Simulation summary

BaSrTi2Te6 in P-6m2 by GGA-PBE -> density 5.664 g/cm^3, mean nearest-neighbor separation 2.986 Å, unit-cell parameter a 7.639 Å, c lattice constant 6.301 Å, mean bond length at the Ba site for 12-fold coordination 3.810 Å, mean bond length at the Sr site for 12-fold coordination 3.805 Å
InMo in Pm3̄m by GGA-PBE -> density 9.605 g/cm^3, mean nearest-neighbor separation 2.871 Å, mean bond length at the Mo site for 8-fold coordination 2.871 Å, mean bond length at the In site for 8-fold coordination 2.871 Å
AlGaF₆ in P4/mmm by GGA-PBEsol -> density 3.375 g/cm^3, mean nearest-neighbor separation 1.832 Å, mean bond length at the Al site for 6-fold coordination 1.829 Å, mean bond length at the Ga site for 6-fold coordination 1.899 Å
AlInB6P4Sb4 in Cm by GGA-PBE -> density 4.824 g/cm^3, mean nearest-neighbor separation 2.064 Å, unit-cell parameter a 10.94 Å, b lattice parameter 6.678 Å, c lattice constant 8.139 Å, ∠(a, c) of the conventional cell 108.7 deg
NaLuO₂ in I4₁/amd by GGA-PBE -> density 7.499 g/cm^3, mean nearest-neighbor separation 2.225 Å, unit-cell parameter a 4.516 Å, c lattice constant 9.988 Å, mean bond length at the Lu site for 6-fold coordination 2.253 Å
Ni₄CuAuIn₆ in Immm by GGA-PBE -> density 8.720 g/cm^3, mean nearest-neighbor separation 2.645 Å, unit-cell parameter a 5.525 Å, b lattice parameter 8.944 Å, c lattice constant 9.127 Å, mean bond length at the Au site for 10-fold coordination 2.771 Å
Mg₂Cd₂HgSSe₄ in Pm by GGA-PBEsol -> density 5.095 g/cm^3, mean nearest-neighbor separation 2.564 Å, unit-cell parameter a 7.310 Å, b lattice parameter 4.249 Å, c lattice constant 17.40 Å, ∠(a, c) of the conventional cell 97.64 deg
Ge₃SnSi₂N₈ in Pm by GGA-PBE -> density 4.716 g/cm^3, mean nearest-neighbor separation 1.811 Å, unit-cell parameter a 8.101 Å, b lattice parameter 3.104 Å, c lattice constant 8.123 Å, ∠(a, c) of the conventional cell 119.5 deg
Ni₅Pd₃Si₂Ge₆ in Pm by GGA-PBEsol -> density 8.271 g/cm^3, mean nearest-neighbor separation 2.367 Å, c lattice constant 11.83 Å, ∠(a, c) of the conventional cell 90.11 deg, mean bond length at the Pd site for 10-fold coordination 2.622 Å, mean bond length at the Ni site for 10-fold coordination 2.587 Å
L12 PdAu₃ in Pm3̄m by GGA-PBE -> density 16.81 g/cm^3, mean nearest-neighbor separation 2.899 Å, unit-cell parameter a 4.099 Å, mean bond length at the Pd site for 12-fold coordination 2.899 Å, mean bond length at the Au site for 12-fold coordination 2.899 Å
W₁₂TaMo in P1̄ by r²SCAN -> density 18.40 g/cm^3, mean nearest-neighbor separation 2.736 Å, unit-cell parameter a 5.263 Å, b lattice parameter 5.263 Å, c lattice constant 9.409 Å, mean bond length at the Mo site for 8-fold coordination 2.748 Å
Ba₂RuSnO₆ in Fm3̄m by GGA-PBE -> density 6.964 g/cm^3, mean nearest-neighbor separation 2.217 Å, unit-cell parameter a 8.258 Å, mean bond length at the Ba site for 8-fold coordination 2.920 Å
BaPbRuSnO₆ in I4̄ by GGA-PBE -> density 7.955 g/cm^3, mean nearest-neighbor separation 2.165 Å, unit-cell parameter a 5.770 Å, c lattice constant 8.279 Å, mean bond length at the Pb site for 8-fold coordination 2.749 Å, mean bond length at the Ba site for 8-fold coordination 2.817 Å
Na₄Zn₂SnGeO₈ in P1̄ by GGA-PBE -> density 4.942 g/cm^3, mean nearest-neighbor separation 2.117 Å, unit-cell parameter a 5.706 Å, b lattice parameter 6.217 Å, c lattice constant 6.246 Å, mean bond length at the Ge site for 6-fold coordination 1.990 Å
MoRu in Pm-3m by GGA-PBE -> density 10.87 g/cm^3, mean nearest-neighbor separation 2.694 Å, mean bond length at the Mo site for 8-fold coordination 2.694 Å, mean bond length at the Ru site for 8-fold coordination 2.694 Å
HfZrTi₂O₈ in Pmmm by r²SCAN -> density 5.886 g/cm^3, mean nearest-neighbor separation 2.003 Å, unit-cell parameter a 3.111 Å, b lattice parameter 6.673 Å, c lattice constant 6.706 Å, mean bond length at the Zr site for 6-fold coordination 2.066 Å
SrCdF4 in P4/mmm by GGA-PBEsol -> density 5.269 g/cm^3, mean nearest-neighbor separation 2.390 Å, mean bond length at the Cd site for 8-fold coordination 2.376 Å, mean bond length at the Sr site for 8-fold coordination 2.461 Å
SnPbSi₃Ge₅ in Cm by GGA-PBE -> density 5.069 g/cm^3, mean nearest-neighbor separation 2.483 Å, unit-cell parameter a 13.73 Å, b lattice parameter 4.135 Å, c lattice constant 10.21 Å, ∠(a, c) of the conventional cell 119.0 deg
Y₃NiPd₂Al₃ in P6̄ by r²SCAN -> density 5.915 g/cm^3, mean nearest-neighbor separation 2.730 Å, unit-cell parameter a 7.240 Å, c lattice constant 3.829 Å, mean bond length at the Ni site for 6-fold coordination 2.815 Å, mean bond length at the Pd site for 6-fold coordination 2.740 Å
C₃Si₃N₈ in Pm by r²SCAN -> density 3.313 g/cm^3, mean nearest-neighbor separation 1.547 Å, unit-cell parameter a 6.965 Å, b lattice parameter 2.711 Å, c lattice constant 7.050 Å, ∠(a, c) of the conventional cell 118.9 deg
LiSiTaO₅ in C2/c by GGA-PBEsol -> density 5.104 g/cm^3, mean nearest-neighbor separation 1.746 Å, unit-cell parameter a 7.440 Å, b lattice parameter 7.970 Å, c lattice constant 7.438 Å, ∠(a, c) of the conventional cell 119.2 deg
In₃AlSb₄ in Cm by GGA-PBE -> density 5.121 g/cm^3, mean nearest-neighbor separation 2.783 Å, unit-cell parameter a 15.31 Å, b lattice parameter 4.617 Å, c lattice constant 7.998 Å, ∠(a, c) of the conventional cell 100.0 deg
Hf₂Zr₂CN₃ in Cmmm by GGA-PBE -> density 10.15 g/cm^3, mean nearest-neighbor separation 2.289 Å, unit-cell parameter a 6.500 Å, b lattice parameter 9.191 Å, c lattice constant 3.249 Å, mean bond length at the Hf site for 6-fold coordination 2.298 Å
Mg₆Zn₂Te₇Se in Imm2 by r²SCAN -> density 5.016 g/cm^3, mean nearest-neighbor separation 2.681 Å, unit-cell parameter a 8.501 Å, b lattice parameter 11.37 Å, c lattice constant 8.555 Å, mean bond length at the Te site for 6-fold coordination 2.982 Å
BaCaRe₂H₁₈ in P3̄m1 by GGA-PBE -> density 4.557 g/cm^3, mean nearest-neighbor separation 1.784 Å, unit-cell parameter a 5.070 Å, c lattice constant 9.298 Å, mean bond length at the Ca site for 18-fold coordination 2.644 Å, mean bond length at the Ba site for 18-fold coordination 2.831 Å
ZrTa₂Si₉C₁₂ in P31m by GGA-PBEsol -> density 5.121 g/cm^3, mean nearest-neighbor separation 1.922 Å, unit-cell parameter a 5.478 Å, c lattice constant 10.61 Å, mean bond length at the Ta site for 4-fold coordination 2.056 Å, mean bond length at the Zr site for 4-fold coordination 2.146 Å
SnGeCSiO₈ in Imm2 by GGA-PBEsol -> density 4.237 g/cm^3, mean nearest-neighbor separation 1.580 Å, unit-cell parameter a 5.970 Å, b lattice parameter 6.739 Å, c lattice constant 7.002 Å, mean bond length at the Ge site for 6-fold coordination 1.972 Å
Ti₄Co₄SbAs₃ in P4̄3m by GGA-PBE -> density 7.001 g/cm^3, mean nearest-neighbor separation 2.445 Å, unit-cell parameter a 5.683 Å, mean bond length at the Sb site for 4-fold coordination 2.510 Å, mean bond length at the As site for 4-fold coordination 2.445 Å
SnSiO₄ in C222₁ by r²SCAN -> density 3.629 g/cm^3, mean nearest-neighbor separation 1.679 Å, unit-cell parameter a 7.207 Å, b lattice parameter 7.220 Å, c lattice constant 7.415 Å, mean bond length at the Sn site for 4-fold coordination 1.940 Å
Ta₃CoW₂Mo₃ in R3 by GGA-PBE -> density 14.35 g/cm^3, mean nearest-neighbor separation 2.730 Å, unit-cell parameter a 7.775 Å, c lattice constant 8.338 Å, mean bond length at the W site for 8-fold coordination 2.762 Å, mean bond length at the Co site for 8-fold coordination 2.751 Å
BaCaTa₂O₆ in Fm3̄m by GGA-PBEsol -> density 8.018 g/cm^3, mean nearest-neighbor separation 2.186 Å, unit-cell parameter a 8.074 Å, mean bond length at the Ba site for 12-fold coordination 2.854 Å, mean bond length at the Ca site for 12-fold coordination 2.854 Å
Be2ZnCdO4 in Pm by GGA-PBEsol -> density 5.501 g/cm^3, mean nearest-neighbor separation 1.748 Å, unit-cell parameter a 4.714 Å, b lattice parameter 2.937 Å, c lattice constant 5.664 Å, ∠(a, c) of the conventional cell 90.74 deg